DFT results

compound  space group  case  theory  remark  result
V_Al on the Al-terminated D0_22 Al3Hf(112) surface  -  lowest-energy displacement pattern found for the top atoms in the termination's own unit cell  DFT-r2SCAN  not checked against measurements; its lowest form is Hf vacancy plus Hf on Al's site  E_form^eff (T = 300 °C, vs. bulk crystal at exact stoichiometry) 1.05 eV
the gas-phase dissociative electron attachment e⁻ + SnH3 → SnH2⁻ + H  -  -  PBE0-D3(BJ)//ωB97X-D3(BJ)  not checked against measurements  0 K thermochemical limit for the reaction 0.80 eV
SiOH(ads) → OH(ads) + Si(ads) on the Mo(111) surface  -  -  optB88-vdW//rev-vdW-DF2  the same calculation in rev-vdW-DF2 missed its lab check  forward activation barrier from the adsorbed reactant 0.24 eV
Si monovacancy on the Si termination of MnP-type PdSi(011)  -  bulk-terminated, minimum-surface-energy termination  DFT-r2SCAN  not checked against measurements; this ideal face wouldn't be stable in equilibrium  hTST prefactor for jumps across [100] 50 THz; TS imaginary frequency, magnitude, across [100] 1.8 THz
(111) face of bare gold  -  ordered monolayer of the thiol C11H24S (R-SH → RS* + ½ H2, R = undecyl), surface density 3.92 molecules per nm², 2 in each cell  rev-vdW-DF2  this kind of calculation missed its lab check; without the metal adatoms that real thiolates bind; such tilts were far too large; without the herringbone reconstruction  tail tilt ⟨θ⟩ from the surface normal 47.5 deg
amorphous InGaZnO4 of low density (5.24 g/cm³)  -  Zn atom (bonded to 4 O at 1.95 to 2.08 Å), defect-free, quenched sample 1  DFT-r2SCAN  such values missed their lab check; a learned potential made the glass  C_Q (e²qQ/h) of ⁶⁷Zn -19.5 MHz; asymmetry parameter η of the electric field gradient tensor 0.39
reaction Rh(C2H4)2(Cp)* → Rh(C2H4)(Cp)* + C2H4* on Rh(111) precovered with 1.9 (Cp) per nm²  -  lateral cell area: 1.57 nm²  RPBE//rev-vdW-DF2  only an estimate, as no saddle converged  ΔE_TS relative to the clean surface (gas-phase reference for both) 0.15 eV
bare ruthenium(0001)  -  tris(dimethylamino)silane adsorbed on a full inhibitor layer of aniline (bound by aniline → C6H6N* + ½ H2; 1.9 per nm²), less one molecule per cell,, supercell area 1.57 nm², p_gas = 10 Pa  transition-state theory on rev-vdW-DF2//r2SCAN+rVV10  not checked against measurements; with estimated vibrations  log10 of the fractional coverage of physisorbed or chemisorbed intact molecules in equilibrium with the gas at 250 °C, not counting reactions -6.6
polar o-phase (Pca21) ZrO2 (111) film with 5 layers of metal ions and vacuum on both sides  -  polarization along c, per 46 Å² cell: 4 H2O on each side, 1 H⁺ removed from the positive side and added to the negative side  r2SCAN+rVV10  not checked against measurements; some molecules are loosely bound and turn easily; sensitive to the arrangement of H  ΔE_vac (P+ surface minus P− surface) 0.83 eV; ionisation potential shift relative to the clean slab (measured from the bulk valence band maximum, averaged over the two faces) -1.60 eV
Sc3P  Pnma  r2SCAN-optimized geometry with lattice parameters c < a < b  LAK + Boltzmann transport with a constant mean free path  the same calculation in r2SCAN missed its lab check; the mean Hall coefficient's sign depends on the scattering that is assumed  low-field Hall coefficient R_0 for H ∥ a at T = 295 K -1.36 ×10⁻¹⁰ m³/C; ordinary R_H at 295 K (H ∥ b, low-field limit, negative if electron-like) -17.9 ×10⁻¹⁰ m³/C; initial slope dρ_H/dB of the ordinary Hall resistivity at 295 K for B ∥ c (negative if electron-like) 22.4 ×10⁻¹⁰ m³/C; orientationally averaged weak-field ordinary Hall coefficient at 295 K 1.06 ×10⁻¹⁰ m³/C
reaction of SiH2I2 with HI to form SiHI3 and H2 in the gas phase  -  -  CCSD(T)//ωB97X-D3(BJ)  -  H(products) − H(reactants) at 298 K -63.3 kJ mol⁻¹
the gas-phase reaction Ge(allyl)2 → Ge(allyl) + allyl  -  -  a collision-limit estimate on CCSD(T)//PBE0-D3(BJ)  not checked against measurements; the program warned about an electronic state  common logarithm of an upper bound on the high-pressure-limit rate constant in s⁻¹ at 200 °C -3.6; common logarithm of an upper bound on the high-pressure-limit rate constant in s⁻¹ at 300 °C 0.3; common logarithm of an upper bound on the high-pressure-limit rate constant in s⁻¹ at 400 °C 3.1
a-Al2O3 with a surface OH coverage of 7.2 per nm²  -  reaction RuCp2 → Ru(C5H5)* + C5H5* (RuCp2 = bis(cyclopentadienyl)ruthenium), slab cell with a surface area of 1.11 nm²  optB88-vdW//r2SCAN+rVV10  r2SCAN+rVV10 missed its lab check on barriers; a higher saddle may lie on the way; one patch of a glass that a learned potential made; the saddle covers only part of the step; the saddle may be that of another motion; the slab has a lower form  barrier height measured from the adsorbed state 3.32 eV; ΔE_TS (vs. separated reactants) 2.30 eV
clean C54-TiSi2(001) slab  -  C atom (bonded to 2 H, O and C) of intact adsorbed EtOH, adsorbate coverage of 0.64 per nm²  PBEsol ΔSCF on r2SCAN+rVV10 geometries  not checked against measurements; the thin slab distorts; the surface is metastable, as it has a lower form  core-level C 1s binding-energy shift (relative to C bonded to 2 H, O and C in gaseous EtOH, after adding the adsorbate-free surface's work function) -1.19 eV
aminated monoclinic HfO2(001), with 3.8 bridging NH2 and 3.8 bridging OH per nm²  -  Cl atom (bonded to Hf of the surface; accepting an H bond from N, accepting an H bond from O) of reacted SiMe3Cl (split into C3H9Si (on N) and Cl (on Hf)), coverage 0.95 per nm²  PBEsol ΔSCF on r2SCAN+rVV10 geometries  not checked against measurements; the surface is metastable, as it has a lower form; other products may be lower  Cl 2p3/2 CLS w.r.t. the Si-bound Cl site of gas-phase TMSCl -3.12 eV
chromium-doped ZrO2 in the polar Pca2_1 phase, Cr on 6.25% of cation sites with compensating V_O on 1.56% of O sites  -  stress-free, one Zr30Cr2O63 SQS, monodomain, 1 = long axis, 3 = polarization direction with fluorite as the nonpolar reference  r2SCAN+rVV10  not checked against measurements  piezoelectric tensor component d33 -3.4 pm/V; piezoelectric tensor component d31 -1.7 pm/V; piezoelectric tensor component d32 -2.5 pm/V; piezoelectric tensor component d15 -2.5 pm/V; piezoelectric tensor component d24 7.6 pm/V; effective d33,f of a film clamped by its substrate, along c -4.76 pm/V
gaseous GeCl3(dmae)  -  name: trichloro(2-dimethylaminoethoxy)germane  ωB97X-D3(BJ)  -  minimum Ge–Cl distance between central atom and ligand 2.155 angstrom; longest Ge–Cl distance from the central atom to a ligand 2.168 angstrom; Ge–O interatomic distance 1.778 angstrom; Ge–N interatomic distance 2.283 angstrom; smallest angle between two Ge–Cl bonds at the same Ge atom 96 deg; maximum Cl–Ge–Cl valence angle 112 deg
the reaction SiH3OC(CH3)(CHC(CH3)(O))* → SiH2OC(CH3)(CHC(CH3)(O))* + H* on Ni/Si-terminated NiSi(111)  -  -  r2SCAN+rVV10//rev-vdW-DF2  the same calculation in rev-vdW-DF2 missed its lab check; the barrier may be too low, as DFT didn't follow the whole path  transition-state energy referenced to the vapor-phase reactant -2.31 eV
CH3N(CH3)CH2C(CH3)O surface species on a NiSi2(111) slab with silicon termination  -  -  rev-vdW-DF2  -  closest C(ads)–Si(surf) contact 2.06 angstrom; closest O(ads)–Si(surf) contact 1.71 angstrom; closest N(ads)–Si(surf) contact 2.07 angstrom; maximum C-C bond length within the adsorbate 1.54 angstrom; length of the C–O bond in the adsorbed state 1.45 angstrom; d_max(C-N) within the adsorbate 1.51 angstrom
gas-phase reaction e + BaCl2 → BaCl + Cl⁺ + 2e  -  -  CCSD(T)//ωB97X-D3(BJ)  not checked against measurements  0 K thermochemical limit for the reaction 17.84 eV
polar orthorhombic (Pca21) Hf0.5Zr0.5O2 with Ca on 6.25% of the cation sites and W on 6.25% of the cation sites  -  stress-free, one quasi-random Hf14Zr14Ca2W2O64 cell, single domain, axis 1 the long one and 3 along the polarization as counted from fluorite  DFT-PBEsol  not checked against measurements  elastic stiffness constant C44 80 GPa; elastic stiffness constant C55 79 GPa; elastic stiffness constant C66 115 GPa
α-cristobalite SiO2(101) with 4.9 Q³ silanols per nm²  -  ordered monolayer of the silanetriol C4H12O3Si (O-H* + R-Si(OH)3 → O-Si(OH)2R* + H2O, R = butyl)  BEEF-vdW on rev-vdW-DF2 geometries  this kind of calculation missed its lab check; the silanes aren't cross-linked  packing density with the lower energy per molecule (2.45 vs. 4.9) 2.45 molecules/nm²
an isolated pair of neutral Tc and Rh atoms  -  lowest electronic state found, the interaction energy over the bare nuclei's repulsion  scalar-relativistic r2SCAN  not checked against measurements; r2SCAN's free Tc atom has a configuration that isn't the lowest in CCSD(T)  screening function of the repulsive pair potential at 1.6 Å 0.000293; screening function of the repulsive pair potential at 1.8 Å -3.34e-05; screening function of the repulsive pair potential at 2 Å -0.000190
Ir(EtCp)(chd) adsorbed on Ir(111) precovered with 5.0 O per nm²  -  1.61 nm² cell, chd: 1,3-cyclohexadiene  rev-vdW-DF2  this method missed its lab check on clean surfaces; an adsorbed state may be short-lived  adsorption energy (negative values indicate binding) -1.31 eV; adsorption energy relative to that on the clean surface (positive = destabilized) -0.03 eV
Si(100)(2×1)-H, one H atop each dimer atom  -  etch step H2O2(g) → H2O (near the surface, with no covalent bond to it) + O (on its neighbour Si and the site's own Si), with the surface's Si-Si (the named bond) parted (the first reaction of H2O2 near the Si-Si back bond of (*Si)2Si(OH)2; once the site has reacted with 1 H2O), A = 1.18 nm² per surface cell  transition-state theory on rev-vdW-DF2//r2SCAN+rVV10  r2SCAN+rVV10 missed its lab check on barriers; another bond may react more easily  log10 of the reaction rate per free site (s⁻¹) from the gas at 1 Torr and 25 °C -0.5; log10 of the reaction rate per free site (s⁻¹) from the gas at 1 Torr and 250 °C 0.2; log10 of the reaction rate per free site (s⁻¹) from the gas at 1 Torr and 600 °C 0.8; log10 of the rate constant (s⁻¹) from the adsorbed state at 25 °C 2.4; log10 of the rate constant (s⁻¹) from the adsorbed state at 250 °C 6.6; log10 of the rate constant (s⁻¹) from the adsorbed state at 600 °C 9.0
SF6 at the H-terminated 4H-SiC(0001) surface, one H atom per topmost Si  -  molecular adsorption, coverage 1.02 nm⁻²  RPBE-D3//r2SCAN+rVV10  not checked against measurements  E_ads (negative for stable adsorption) -0.16 eV
180° polarization domain wall on (10-10) in wurtzite-structure GaP  -  zigzag 180° wall with IDB* atomic structure, -3% biaxial strain ⊥ P_s  r2SCAN+rVV10  not checked against measurements; small changes of the gap are unreliable  theoretical band gap (of a single domain, on the supercell's k-mesh) 1.50 eV; theoretical band gap (with the walls, on the supercell's k-mesh) 1.55 eV; valence band maximum relative to that of a single domain -0.03 eV; CBM relative to the single-domain CBM 0.02 eV
TiN(111) with a full O layer on the sites of the next N layer and one third of the O terminated by H, versus amorphous SiO2 (4.1 OH/nm²)  -  initial uptake of MoCl5 after the inhibitor butylphosphonic acid (100 Pa; a full layer wherever it stays), P_prec = 10 Pa  transition-state theory on optB88-vdW//r2SCAN+rVV10 (no better than guessing on published processes)  r2SCAN+rVV10 missed its lab check on sticking probabilities; first steps on ideal surfaces, not a film's selectivity; one patch of a glass that a learned potential made; the slab has a lower form; this approach missed its lab check on selectivity; uptake on SiO2 is rough; uptake on oxidised TiN is rough  log₁₀ of the uptake selectivity ratio, oxidized TiN over SiO2, at 250 °C 2.4; log₁₀ of the uptake selectivity ratio, oxidized TiN over SiO2, at 400 °C 2.8; log₁₀ of the uptake selectivity ratio, oxidized TiN over SiO2, at 550 °C 3.1
zinc-blende Si0.5Ge0.5  -  rhenium replacing silicon, ordered compound, not a random alloy, M_tot(q = 0) = 1 μB, M_tot(q = -1) = 0 μB  DD-r2SCAN  such values missed their lab check  vertical emission energy for radiative electron capture at charge state 0 0.62 eV; Franck-Condon photoionization energy for electron release from charge -1 0.72 eV; vertical emission energy for radiative capture of a hole by the defect in charge state -1 0.38 eV; vertical optical transition energy for hole ionization at q = 0 0.47 eV
bare Cu(111)  -  hexafluoroacetylacetone (enol) adsorbed, 0.88 nm² cell  r2SCAN+rVV10  -  adsorption energy for molecular (undissociated) adsorption, negative if favourable -0.82 eV
monoclinic Ga2O3  -  phosphorus replacing oxygen, charge 0, spin 1/2, on the O site with 3 Ga at a mean 1.91 Å, about Cs symmetry, nucleus: P with 3 Ga at 2.20 to 2.28 Å, part of the defect and with the most spin  DFT-HSE06  this charge is never the stable one; the isotropic part lacks core polarization  A_iso(³¹P) 365 MHz; b(³¹P) (A∥ = a + 2b) 247 MHz
a Ge dangling bond (backed by three Ge) near the interface of GeO2 on Ge(001)  -  0.9 Å into the Ge from interface 1, total charge 0, reaction: Ge• + HF → Ge-F + H  RPBE  one path at one site in one model; a route with other bond changes is lower; may include a change elsewhere in the stack; not checked against measurements  E_a,fwd 2.01 eV